DFT results

Within DFT (LDA), CSn in P63mc is found to have a hole conductivity effective mass (directional harmonic mean) of 0.245 m0.